Relaxed structures from a DFT study of CH3CH2CH2C adsorbed on Ir(100)

They can include metastable forms and reference structures, such as a clean host or a free molecule. Learned potentials proposed many of the starting structures, and made any amorphous part.

A slab (C4H7Ir80), relaxed in rev-vdW-DF2 with the first 48 atoms held:
91
Lattice="10.9144 0 0 0 10.9144 0 0 0 27.5" pbc="T T F"
Ir 0 0 6
Ir 2.729 0 6
Ir 5.457 0 6
Ir 8.186 0 6
Ir 0 2.729 6
Ir 2.729 2.729 6
Ir 5.457 2.729 6
Ir 8.186 2.729 6
Ir 0 5.457 6
Ir 2.729 5.457 6
Ir 5.457 5.457 6
Ir 8.186 5.457 6
Ir 0 8.186 6
Ir 2.729 8.186 6
Ir 5.457 8.186 6
Ir 8.186 8.186 6
Ir 1.364 1.364 7.929
Ir 4.093 1.364 7.929
Ir 6.822 1.364 7.929
Ir 9.55 1.364 7.929
Ir 1.364 4.093 7.929
Ir 4.093 4.093 7.929
Ir 6.822 4.093 7.929
Ir 9.55 4.093 7.929
Ir 1.364 6.822 7.929
Ir 4.093 6.822 7.929
Ir 6.822 6.822 7.929
Ir 9.55 6.822 7.929
Ir 1.364 9.55 7.929
Ir 4.093 9.55 7.929
Ir 6.822 9.55 7.929
Ir 9.55 9.55 7.929
Ir 0 0 9.859
Ir 2.729 0 9.859
Ir 5.457 0 9.859
Ir 8.186 0 9.859
Ir 0 2.729 9.859
Ir 2.729 2.729 9.859
Ir 5.457 2.729 9.859
Ir 8.186 2.729 9.859
Ir 0 5.457 9.859
Ir 2.729 5.457 9.859
Ir 5.457 5.457 9.859
Ir 8.186 5.457 9.859
Ir 0 8.186 9.859
Ir 2.729 8.186 9.859
Ir 5.457 8.186 9.859
Ir 8.186 8.186 9.859
Ir 1.367 1.365 11.817
Ir 4.093 1.364 11.83
Ir 6.819 1.365 11.817
Ir 9.55 1.363 11.763
Ir 1.37 4.098 11.816
Ir 4.093 4.089 11.826
Ir 6.816 4.098 11.816
Ir 9.55 4.095 11.817
Ir 1.361 6.822 11.825
Ir 4.093 6.821 11.815
Ir 6.825 6.822 11.825
Ir 9.55 6.821 11.829
Ir 1.369 9.545 11.815
Ir 6.816 9.545 11.815
Ir 9.55 9.547 11.816
Ir 4.093 9.553 11.825
Ir 2.721 2.73 13.64
Ir 5.465 2.73 13.64
Ir 0.001 5.45 13.639
Ir 8.185 5.45 13.639
Ir 2.728 5.457 13.641
Ir 5.457 5.457 13.641
Ir 0.001 8.193 13.639
Ir 2.729 8.186 13.64
Ir 5.457 8.186 13.64
Ir 8.185 8.193 13.639
Ir 2.721 10.913 13.639
Ir 5.465 10.913 13.639
Ir 8.209 0.022 13.682
Ir 10.892 0.022 13.682
Ir 8.209 2.703 13.681
Ir 10.892 2.703 13.681
C 9.55 1.368 14.753
C 9.55 1.334 16.27
H 8.658 0.778 16.612
H 10.427 0.752 16.61
H 8.695 3.295 16.573
H 10.46 3.272 16.565
C 9.572 2.721 16.926
C 9.578 2.636 18.448
H 8.683 2.112 18.82
H 10.461 2.09 18.812
H 9.592 3.638 18.899

A slab (C4H7Ir80), relaxed in rev-vdW-DF2 with the first 48 atoms held:
91
Lattice="10.9144 0 0 0 10.9144 0 0 0 27.5" pbc="T T F"
Ir 0 0 6
Ir 2.729 0 6
Ir 5.457 0 6
Ir 8.186 0 6
Ir 0 2.729 6
Ir 2.729 2.729 6
Ir 5.457 2.729 6
Ir 8.186 2.729 6
Ir 0 5.457 6
Ir 2.729 5.457 6
Ir 5.457 5.457 6
Ir 8.186 5.457 6
Ir 0 8.186 6
Ir 2.729 8.186 6
Ir 5.457 8.186 6
Ir 8.186 8.186 6
Ir 1.364 1.364 7.929
Ir 4.093 1.364 7.929
Ir 6.822 1.364 7.929
Ir 9.55 1.364 7.929
Ir 1.364 4.093 7.929
Ir 4.093 4.093 7.929
Ir 6.822 4.093 7.929
Ir 9.55 4.093 7.929
Ir 1.364 6.822 7.929
Ir 4.093 6.822 7.929
Ir 6.822 6.822 7.929
Ir 9.55 6.822 7.929
Ir 1.364 9.55 7.929
Ir 4.093 9.55 7.929
Ir 6.822 9.55 7.929
Ir 9.55 9.55 7.929
Ir 0 0 9.859
Ir 2.729 0 9.859
Ir 5.457 0 9.859
Ir 8.186 0 9.859
Ir 0 2.729 9.859
Ir 2.729 2.729 9.859
Ir 5.457 2.729 9.859
Ir 8.186 2.729 9.859
Ir 0 5.457 9.859
Ir 2.729 5.457 9.859
Ir 5.457 5.457 9.859
Ir 8.186 5.457 9.859
Ir 0 8.186 9.859
Ir 2.729 8.186 9.859
Ir 5.457 8.186 9.859
Ir 8.186 8.186 9.859
Ir 1.361 1.364 11.825
Ir 4.093 1.364 11.815
Ir 6.825 1.364 11.826
Ir 9.55 1.364 11.83
Ir 1.369 4.088 11.815
Ir 4.093 4.096 11.825
Ir 6.816 4.088 11.816
Ir 9.55 4.09 11.817
Ir 1.368 6.822 11.816
Ir 4.093 6.822 11.829
Ir 6.819 6.822 11.817
Ir 9.551 6.821 11.763
Ir 4.093 9.547 11.825
Ir 1.37 9.555 11.815
Ir 6.816 9.555 11.816
Ir 9.55 9.552 11.817
Ir 2.729 0 13.64
Ir 5.457 0 13.641
Ir 0.001 2.736 13.639
Ir 2.729 2.729 13.64
Ir 5.457 2.729 13.641
Ir 8.185 2.736 13.639
Ir 2.721 5.456 13.639
Ir 5.465 5.456 13.638
Ir 2.721 8.187 13.639
Ir 5.465 8.187 13.639
Ir 0.001 10.907 13.639
Ir 8.185 10.906 13.64
Ir 8.211 5.479 13.681
Ir 10.892 5.48 13.682
Ir 8.211 8.162 13.682
Ir 10.892 8.163 13.682
C 9.547 6.824 14.752
C 9.581 6.821 16.27
H 7.673 5.848 16.56
H 10.192 5.962 16.607
H 7.594 7.611 16.579
H 10.107 7.73 16.614
C 8.195 6.751 16.926
C 8.282 6.738 18.448
H 8.849 5.864 18.806
H 8.785 7.641 18.826
H 7.281 6.697 18.899

A slab (C4H7Ir80), relaxed in rev-vdW-DF2 with the first 48 atoms held:
91
Lattice="10.9144 0 0 0 10.9144 0 0 0 27.5" pbc="T T F"
Ir 0 0 6
Ir 2.729 0 6
Ir 5.457 0 6
Ir 8.186 0 6
Ir 0 2.729 6
Ir 2.729 2.729 6
Ir 5.457 2.729 6
Ir 8.186 2.729 6
Ir 0 5.457 6
Ir 2.729 5.457 6
Ir 5.457 5.457 6
Ir 8.186 5.457 6
Ir 0 8.186 6
Ir 2.729 8.186 6
Ir 5.457 8.186 6
Ir 8.186 8.186 6
Ir 1.364 1.364 7.929
Ir 4.093 1.364 7.929
Ir 6.822 1.364 7.929
Ir 9.55 1.364 7.929
Ir 1.364 4.093 7.929
Ir 4.093 4.093 7.929
Ir 6.822 4.093 7.929
Ir 9.55 4.093 7.929
Ir 1.364 6.822 7.929
Ir 4.093 6.822 7.929
Ir 6.822 6.822 7.929
Ir 9.55 6.822 7.929
Ir 1.364 9.55 7.929
Ir 4.093 9.55 7.929
Ir 6.822 9.55 7.929
Ir 9.55 9.55 7.929
Ir 0 0 9.859
Ir 2.729 0 9.859
Ir 5.457 0 9.859
Ir 8.186 0 9.859
Ir 0 2.729 9.859
Ir 2.729 2.729 9.859
Ir 5.457 2.729 9.859
Ir 8.186 2.729 9.859
Ir 0 5.457 9.859
Ir 2.729 5.457 9.859
Ir 5.457 5.457 9.859
Ir 8.186 5.457 9.859
Ir 0 8.186 9.859
Ir 2.729 8.186 9.859
Ir 5.457 8.186 9.859
Ir 8.186 8.186 9.859
Ir 1.363 1.358 11.829
Ir 4.094 1.36 11.828
Ir 6.823 1.358 11.827
Ir 9.551 1.378 11.818
Ir 1.368 4.092 11.814
Ir 4.093 4.092 11.818
Ir 6.818 4.093 11.814
Ir 9.55 4.101 11.812
Ir 1.367 6.827 11.815
Ir 4.093 6.823 11.816
Ir 6.819 6.827 11.815
Ir 9.55 6.827 11.818
Ir 1.369 9.548 11.815
Ir 6.816 9.547 11.813
Ir 9.549 9.548 11.817
Ir 4.093 9.555 11.822
Ir 2.732 2.733 13.638
Ir 5.456 2.732 13.639
Ir 0.007 2.766 13.645
Ir 8.179 2.762 13.638
Ir 0.001 5.465 13.635
Ir 2.726 5.46 13.637
Ir 5.46 5.46 13.637
Ir 8.185 5.463 13.635
Ir 0.005 8.18 13.638
Ir 2.729 8.186 13.639
Ir 5.456 8.186 13.639
Ir 8.18 8.181 13.638
Ir 2.722 10.91 13.644
Ir 5.468 10.91 13.644
Ir 8.182 0.014 13.744
Ir 10.912 0.011 13.741
C 9.551 0.457 15.059
H 1.37 0.218 16.274
H 0.059 2.401 16.328
C 9.519 0.815 16.5
H 8.594 1.385 16.695
C 10.75 1.571 17.03
H 9.405 10.768 17.042
C 1.067 0.697 17.222
H 1.922 1.29 17.577
H 10.469 2.044 17.985
H 0.875 10.81 17.953

A slab (C4H7Ir80), relaxed in rev-vdW-DF2 with the first 48 atoms held:
91
Lattice="10.9144 0 0 0 10.9144 0 0 0 27.5" pbc="T T F"
Ir 0 0 6
Ir 2.729 0 6
Ir 5.457 0 6
Ir 8.186 0 6
Ir 0 2.729 6
Ir 2.729 2.729 6
Ir 5.457 2.729 6
Ir 8.186 2.729 6
Ir 0 5.457 6
Ir 2.729 5.457 6
Ir 5.457 5.457 6
Ir 8.186 5.457 6
Ir 0 8.186 6
Ir 2.729 8.186 6
Ir 5.457 8.186 6
Ir 8.186 8.186 6
Ir 1.364 1.364 7.929
Ir 4.093 1.364 7.929
Ir 6.822 1.364 7.929
Ir 9.55 1.364 7.929
Ir 1.364 4.093 7.929
Ir 4.093 4.093 7.929
Ir 6.822 4.093 7.929
Ir 9.55 4.093 7.929
Ir 1.364 6.822 7.929
Ir 4.093 6.822 7.929
Ir 6.822 6.822 7.929
Ir 9.55 6.822 7.929
Ir 1.364 9.55 7.929
Ir 4.093 9.55 7.929
Ir 6.822 9.55 7.929
Ir 9.55 9.55 7.929
Ir 0 0 9.859
Ir 2.729 0 9.859
Ir 5.457 0 9.859
Ir 8.186 0 9.859
Ir 0 2.729 9.859
Ir 2.729 2.729 9.859
Ir 5.457 2.729 9.859
Ir 8.186 2.729 9.859
Ir 0 5.457 9.859
Ir 2.729 5.457 9.859
Ir 5.457 5.457 9.859
Ir 8.186 5.457 9.859
Ir 0 8.186 9.859
Ir 2.729 8.186 9.859
Ir 5.457 8.186 9.859
Ir 8.186 8.186 9.859
Ir 1.364 1.361 11.814
Ir 4.099 1.359 11.814
Ir 6.822 1.367 11.825
Ir 9.545 1.359 11.815
Ir 1.365 4.093 11.764
Ir 4.095 4.094 11.818
Ir 6.821 4.092 11.828
Ir 9.547 4.093 11.816
Ir 1.365 6.824 11.818
Ir 4.097 6.826 11.817
Ir 6.821 6.818 11.826
Ir 9.545 6.827 11.817
Ir 4.09 9.55 11.823
Ir 1.363 9.55 11.827
Ir 6.822 9.551 11.815
Ir 9.552 9.55 11.825
Ir -0.001 0.007 13.638
Ir 2.73 0.009 13.637
Ir 5.457 -0.001 13.64
Ir 8.186 0 13.64
Ir 5.449 2.728 13.639
Ir 8.193 2.727 13.638
Ir 5.451 5.458 13.639
Ir 8.193 5.458 13.639
Ir -0.001 8.179 13.638
Ir 2.73 8.185 13.636
Ir 5.456 8.185 13.64
Ir 8.185 8.186 13.641
Ir 2.705 2.745 13.683
Ir 0.021 2.751 13.678
Ir 0.019 5.433 13.683
Ir 2.703 5.424 13.694
C 1.369 4.096 14.756
H 2.75 6.452 16.034
C 1.331 4.01 16.276
H 0.51 3.322 16.546
H 0.307 5.902 16.514
H 2.263 3.531 16.628
C 1.131 5.35 17.003
C 2.386 6.211 17.055
H 3.207 5.695 17.576
H 2.199 7.171 17.559
H 0.794 5.129 18.029

A slab (C4H7Ir80), relaxed in rev-vdW-DF2 with the first 48 atoms held:
91
Lattice="10.9144 0 0 0 10.9144 0 0 0 27.5" pbc="T T F"
Ir 0 0 6
Ir 2.729 0 6
Ir 5.457 0 6
Ir 8.186 0 6
Ir 0 2.729 6
Ir 2.729 2.729 6
Ir 5.457 2.729 6
Ir 8.186 2.729 6
Ir 0 5.457 6
Ir 2.729 5.457 6
Ir 5.457 5.457 6
Ir 8.186 5.457 6
Ir 0 8.186 6
Ir 2.729 8.186 6
Ir 5.457 8.186 6
Ir 8.186 8.186 6
Ir 1.364 1.364 7.929
Ir 4.093 1.364 7.929
Ir 6.822 1.364 7.929
Ir 9.55 1.364 7.929
Ir 1.364 4.093 7.929
Ir 4.093 4.093 7.929
Ir 6.822 4.093 7.929
Ir 9.55 4.093 7.929
Ir 1.364 6.822 7.929
Ir 4.093 6.822 7.929
Ir 6.822 6.822 7.929
Ir 9.55 6.822 7.929
Ir 1.364 9.55 7.929
Ir 4.093 9.55 7.929
Ir 6.822 9.55 7.929
Ir 9.55 9.55 7.929
Ir 0 0 9.859
Ir 2.729 0 9.859
Ir 5.457 0 9.859
Ir 8.186 0 9.859
Ir 0 2.729 9.859
Ir 2.729 2.729 9.859
Ir 5.457 2.729 9.859
Ir 8.186 2.729 9.859
Ir 0 5.457 9.859
Ir 2.729 5.457 9.859
Ir 5.457 5.457 9.859
Ir 8.186 5.457 9.859
Ir 0 8.186 9.859
Ir 2.729 8.186 9.859
Ir 5.457 8.186 9.859
Ir 8.186 8.186 9.859
Ir 1.365 1.359 11.829
Ir 4.094 1.357 11.828
Ir 6.822 1.377 11.818
Ir 9.549 1.358 11.828
Ir 1.364 4.092 11.818
Ir 4.09 4.093 11.814
Ir 6.822 4.101 11.812
Ir 9.553 4.092 11.813
Ir 1.364 6.823 11.816
Ir 4.09 6.827 11.815
Ir 6.821 6.828 11.818
Ir 9.553 6.827 11.815
Ir 4.087 9.547 11.813
Ir 6.821 9.548 11.818
Ir 9.555 9.547 11.814
Ir 1.364 9.555 11.823
Ir 0.003 2.732 13.639
Ir 2.728 2.732 13.639
Ir 5.45 2.763 13.639
Ir 8.192 2.768 13.645
Ir 2.731 5.46 13.637
Ir 5.457 5.463 13.635
Ir 8.187 5.465 13.635
Ir 10.912 5.459 13.637
Ir 0.001 8.186 13.639
Ir 2.727 8.185 13.639
Ir 5.451 8.181 13.638
Ir 8.191 8.182 13.638
Ir 2.737 10.91 13.645
Ir 10.904 10.911 13.645
Ir 5.453 0.015 13.743
Ir 8.188 0.012 13.739
C 6.823 0.461 15.054
H 8.12 2.536 16.293
C 6.828 0.822 16.49
H 5.89 1.349 16.741
H 8.962 1.054 16.756
C 8.047 1.639 16.943
H 6.797 10.774 17.04
C 7.952 2.06 18.405
H 7.058 2.675 18.584
H 8.831 2.65 18.699
H 7.897 1.183 19.069
